Calculated properties

Within PBEsol on HSE06 geometries, the (La<sub>Hf</sub>–H<sub>i</sub>) defect complex in ordered Hf<sub>0.5</sub>Zr<sub>0.5</sub>O<sub>2</sub> (Pc, No. 7) (polar orthorhombic phase, Hf and Zr in alternate (001) planes, charge -1, spin 1/2, about C1 symmetry, nucleus: Zr with 7 O at 2.03 to 2.30 Å, 3.53 Å from the atom with the most spin) (remark: hardly checked against measurements for such a metal; this charge is never the stable one; much of the isotropic part may be the PAW potential's error; the isotropic part is numerically unsure by about 3 MHz; the orbital term is left out, and may be large; the isotropic part lacks core polarization) is found to have an isotropic hyperfine parameter a for zirconium-91 of -10.9 MHz. An O atom (bonded to 1 In and 3 Zn; 2.41 Å from the defect) at an O vacancy holding two H (charge 0; as two H on metals; the missing O was bonded to 1 In and 3 Zn; nearest metals Zn at 1.8 Å, In at 1.8 Å, Zn at 2.2 Å, Zn at 2.7 Å and In at 3.2 Å) in amorphous In-Zn oxide (In:Zn = 1:2) was studied in r2SCAN meta-GGA (remark: not checked against measurements; a learned potential made the glass; with the core hole its sign may differ), where its O 1s binding energy shift without final-state effects, relative to the O average in the defect-free film equals 0.22 eV and its initial-state O 1s core-level binding energy shift relative to the same atom in the defect-free structure equals 0.26 eV. Within HSE06 hybrid DFT, Zn on Al's site near the interface of amorphous Al2O3 on amorphous InGa3Zn2O8 (0.2 Å into the amorphous InGa3Zn2O8 from interface 1, at a site bonded to 5 O) (remark: one site in one model; a metastable level; the glass itself may hold the carrier; this method missed its lab check; includes rebonding) is found to have an ε<sub>vert</sub>(0→-1) − E<sub>VBM</sub>(a-InGa<sub>3</sub>Zn<sub>2</sub>O<sub>8</sub>) of 2.88 eV, an ionic relaxation energy in charge state -1 after a vertical transition from charge state 0 of 2.07 eV and a configuration-coordinate difference ΔQ between the 0 and -1 charge states of 6.1 amu^½ Å. Within r2SCAN ΔSCF on r2SCAN+rVV10 geometries, an I atom (in H2ISi; bonded to Si) of reacted SiH2I2 (split into FH2ISi (with F from the slab, with no bond to the surface) and I (on Zn)) on wurtzite ZnO(10-10) fluorinated to 11.9 F/nm² (θ = 0.75 nm⁻²) (remark: not checked against measurements; the surface is metastable, as it has a lower form; other products may be lower) is found to have an I 3d5/2 core-level shift (CLS) from the line of I bound to Si in gas-phase SiH<sub>2</sub>I<sub>2</sub> of -0.33 eV, an I 3d5/2 CLS in the initial-state approximation, relative to I bonded to Si in isolated SiH<sub>2</sub>I<sub>2</sub> molecules of 0.35 eV and a screening contribution to the I 3d5/2 binding energy shift with respect to I bound to Si in gaseous SiH<sub>2</sub>I<sub>2</sub> of -0.68 eV. Within r2SCAN meta-GGA, interfacial diffusion of Si along the N-terminated Rh(111)–TiN(111) coincidence boundary (16:13 coincidence cell, rotation angle 13.9°, TiN strained by -0.4% and -0.4%) (remark: this method missed its lab check; an idealized interface) is found to have an E<sub>a</sub> along [-101], with any defect formation energy included of 1.76 eV, an E<sub>a</sub> along [1-21], with any defect formation energy included of 1.76 eV, a change in diffusion activation energy from bulk to boundary (direction of lowest activation energy) of -1.09 eV and a ΔQ + E<sub>seg</sub> for the direction of lowest activation energy, with ΔQ = Q<sub>gb</sub> − Q<sub>bulk</sub> of -1.35 eV. Within LAK with a full core hole on r2SCAN geometries, an O atom (neighbours Zn at 1.86 Å (which has 4 O), Zn at 2.01 Å (5 O), In at 2.12 Å (5 O), In at 2.27 Å (5 O); 2.72 Å from the defect) at an O vacancy (charge 0; the missing O was bonded to 2 In and 2 Zn; nearest metals In at 1.6 Å, Zn at 1.9 Å, In at 2.2 Å, Zn at 2.7 Å and In at 3.8 Å) in amorphous In-Zn-O with In:Zn = 5:1 (1 eV broadening, energies calibrated against the measured ZnO peak) (remark: such values missed their lab check; a learned potential made the glass; it may ionize in a larger cell) is found to have an E<sub>onset</sub> (O K-edge, σ = 0.25 Mb) of 531.75 eV, an O K-edge XAS centroid (528–548 eV) of 538.63 eV, an oxygen K-edge absorption peak energy (1st of 2 peaks) of 534.3 eV and an O K-edge absorption peak energy (2nd of 2 peaks) of 538.8 eV. Within DFT (PBEsol), an isolated Sb adatom on Pd(111) is found to have an adatom–Pd bond length (shortest) at the lowest-barrier diffusion transition state of 2.46 Å, an adatom z coordinate at the saddle point of the easiest hop, with the clean surface's topmost atom at z = 0 of 1.88 Å, a Bader charge at the saddle point of the lowest-barrier hop of 0.60 e and an unsigned Hirshfeld spin moment of the adatom in the transition state for the easiest hop of 0.00 μ_B. Within RPBE, InP (P6<sub>3</sub>mc, No. 186) (hexagonal wurtzite, tensile loading parallel to [2-1-10], cell otherwise free to deform) is found to have a true stress at 1% tensile strain of 0.79 GPa, a true stress at 2.5% tensile strain of 1.92 GPa, a true stress at 5% tensile strain of 3.61 GPa, a true stress at 7.5% tensile strain of 5.10 GPa, a true stress at 10% tensile strain of 6.31 GPa and a true stress at 12.5% tensile strain of 7.29 GPa. Within PBEsol on r2SCAN geometries, a Hf<sub>Pd</sub> center in Pd<sub>2</sub>Si (P-62m, No. 189) (lowest-energy inequivalent site, rich limits bounded by the elemental phases or spontaneous vacancy formation, competing compounds not considered) (remark: not checked against measurements; the whole cell distorts, so it may depend on the cell's size) is found to have a solution energy of Hf under Pd-rich conditions, relative to bulk Hf of -0.12 eV and a solution energy of Hf under Si-rich conditions, relative to bulk Hf of -1.27 eV. Within r2SCAN meta-GGA, the Si_2O≡Si• center near the interface in model 2 of HfO<sub>2</sub>/SiO<sub>2</sub> on Si(001) (0.5 Å into the Si from interface 1, the upper (001) face of Si against SiO2, total charge 0, reaction: Si• + HF → Si-F + H) (remark: one path at one site in one model; the released atom ends up bonded, not free; the reactants have a lower arrangement; not checked against measurements) is found to have an activation barrier in the forward direction of 0.91 eV and a reaction energy (negative = exothermic) of -2.12 eV. An In atom (bonded to 4 O and 1 H; to 6 O without the defect; 1.82 Å from the defect) at an O vacancy with one H 3.4 Å away (charge -1; as H on metal; the missing O was bonded to 3 In and 1 Zn; the metals nearest to the vacant site are Ga at 1.6 Å, In at 1.7 Å, In at 2.4 Å, Zn at 3.0 Å and In at 3.6 Å) in amorphous 2:1:1 indium-gallium-zinc oxide was studied in LAK on r2SCAN geometries (remark: such values missed their lab check, which had only other elements; a learned potential made the glass; metals trap two of the electrons, and in HSE06 such forms are almost never as stable as charge +1), where its quadrupole coupling constant C_Q of ¹¹⁵In equals -136 MHz. Within HSE06+D3(BJ)//r2SCAN+rVV10, a single Nb adatom on α-cristobalite SiO2(101) with 2.4 OSiMe3 and 2.4 OH per nm² (not reacted with the substrate) (remark: the same calculation in r2SCAN+rVV10 missed its lab check; an atom lies within the surface; rests on an intact structure that is metastable against reacting with the surface) is found to have a binding energy relative to the free atom (positive = bound) of 1.07 eV. Within DFT (PBEsol), the (In<sub>Pt</sub>–Va<sub>Pt</sub>) defect complex in face-centered cubic Pt (at the lowest point of the migration energy curve) (remark: this method missed its lab check) is found to have a lowest principal elastic dipole moment (positive sign: defect expands the lattice) of -7.0 eV, an intermediate eigenvalue of the elastic dipole tensor (positive for lattice expansion) of -4.8 eV and a highest principal component of the elastic dipole tensor, P<sub>max</sub> (positive for expansion of the host) of -4.3 eV. diffusion of the pair of substitutional Al and a vacancy on Si sites along the (011) twin boundary in C54 TiSi2 (with a the shortest axis and c the longest) was studied in DFT (PBEsol) (remark: not checked against measurements), where its migration barrier along [100] equals 0.99 eV, its migration barrier along [01-1] equals 0.91 eV, its excess migration barrier over bulk for the easiest direction equals 0.11 eV and its migration barrier in the easiest direction minus the bulk's, plus the segregation energy equals -0.33 eV. Within r2SCAN+rVV10, the reaction Si-Si + HBr → Si-Br + H-Si of one molecule with one Si-Si bond in amorphous SiC:H dielectric whose H atomic fraction is 42% (represented by Si<sub>40</sub>C<sub>44</sub>H<sub>60</sub>) (at one 2.39 Å bond picked for a low transition state, for a low product and as typical, with the attacked Si bonded to 2 C and 2 Si, and the leaving Si to 1 H, 2 C and 1 Si at angles of 98°, 116° and 116° to the bond) (remark: this method missed its lab check on reaction energies; the glass is a bond-switching model) is found to have a free energy change of the reaction at 25 °C with every gaseous species at 1 bar of 0.16 eV, a free energy change of the reaction at 400 °C with every gaseous species at 1 bar of 0.76 eV and a free energy change of the reaction at 900 °C with every gaseous species at 1 bar of 1.54 eV. A C atom (in CH3; bonded to 3 H, and to Ti of the surface; one of 2 alike) of the adsorbed product of the step InMe2* → InMe* + Me* (earlier: InMe3 dissociates at its bond to Me) on clean TiN(100) (θ = 0.86 nm⁻²) was studied in r2SCAN on r2SCAN+rVV10 geometries (remark: the program warned about the relaxation's electronic state; the product may have lower forms), where its Bader charge on C in the ground state equals -0.35 e, its Bader charge of C with the core hole (hole charge included) equals -1.20 e and its screening electrons gained by the adsorbate with the core hole (Bader count, which overstates charge transfer) equals 0.59.